First-principles data

We ran LAK on r2SCAN geometries on an O atom (neighbours Zn at 1.89 Å (which has 3 O), Zn at 1.98 Å (4 O), Zn at 2.13 Å (4 O), Zn at 2.15 Å (4 O); 1.61 Å from the defect) at an O vacancy (charge +2; the missing O was bonded to 4 Zn; nearest metals Zn at 1.9 Å, Zn at 1.9 Å, Zn at 2.1 Å, Zn at 2.3 Å and Zn at 3.4 Å) in amorphous In-Zn-O with In:Zn = 1:5 (remark: such values missed their lab check; a learned potential made the glass; includes a lasting rearrangement of the glass) and found that its ¹⁷O quadrupolar coupling constant C_Q is -2.54 MHz and its electric-field-gradient (EFG) asymmetry η is 0.18. When RuSi [Pm-3m] (in hydrostatic tension) is calculated with r²SCAN, the triaxial modulus 3B (three times the bulk modulus) is 834 GPa. When HCOOH* → CHOH* + O*, Ru(10-15), 1.2 chd nm⁻² precoverage (1.69 nm² cell, chd: 1,3-cyclohexadiene) is calculated with optB88-vdW//rev-vdW-DF2 (remark: the same calculation in rev-vdW-DF2 missed its lab check on clean surfaces' barriers), the activation energy from the adsorbed reactant is 0.66 eV and the activation energy of the reverse reaction from the separately adsorbed products is 1.53 eV. When an O atom (neighbours Ga at 1.83 Å (which has 4 O), Ga at 1.89 Å (5 O), Ga at 1.93 Å (3 O); 3.0 Å from the defect) at an O vacancy (charge 0; the missing O was bonded to 3 Ga; nearest metals Ga at 1.5 Å, Ga at 1.6 Å, Ga at 2.3 Å, Ga at 3.4 Å and Ga at 3.4 Å) in amorphous Ga-Zn oxide (Ga:Zn = 5:1) is calculated with LAK with a full core hole on r2SCAN geometries (remark: such values missed their lab check; a learned potential made the glass), the O K-edge XANES onset shift (same atom, with defect minus without) is -0.21 eV and the change in oxygen K-edge X-ray absorption centroid energy from that of the same atom without the defect is 0.05 eV. We ran ωB97M-V/SMD//B3LYP-D4 on scission of the boron–oxygen bond of BF2-OSi(OH)3, a cluster model of borosilicate glass, by a pair of HF molecules in water (extra explicit H2O: 3, etchant: 1 mol/L, preassociated, mechanism: associative) (remark: this method missed its lab check; rough, as its top isn't a saddle) and found that its Gibbs energy of activation at 25 °C taken as the largest increase from the reactants or any preceding minimum is 76.8 kJ/mol and its log10 of the Eyring rate constant per bond (s⁻¹) at 25 °C and 1 M preassociated etchant is -0.7. We ran r2SCAN+rVV10 on a single Pt adatom on 4H-SiC(0001), with one H on each top Si atom (remark: this method missed its lab check on metal adatoms; it has partly or wholly broken a bond of the surface) and found that its Eb of the adatom relative to the free atom (negative = bound) is -4.277 eV. We ran LDA on vacancy-compensated Ag-doped Hf0.5Zr0.5O2 in the antipolar Pbca structure, 6.25% Ag on cation sites, 4.69% V_O on O sites (cell and ions relaxed to zero stress, single Hf15Zr15Ag2O61 SQS cell) (remark: not checked against measurements) and found that its ΔE relative to the polar Pca2_1 phase is -8.7 meV per formula unit. When a T-phase (P42/nmc) HfO2 (001) film with 6 layers of metal ions and vacuum on both sides (orientation given for a 3.6 × 3.6 × 5.2 Å bulk cell, each surface carrying 2 adsorbed H2O per 25 Å²) is calculated with r2SCAN+rVV10 (remark: not checked against measurements; the film left that phase as it relaxed, and what it became depends on the search; sensitive to the arrangement of H; the k-mesh can miss a band edge), the average ionization potential of the two surfaces is 6.53 eV and the electron affinity E_vac − EC (avg. of both sides) is 1.75 eV.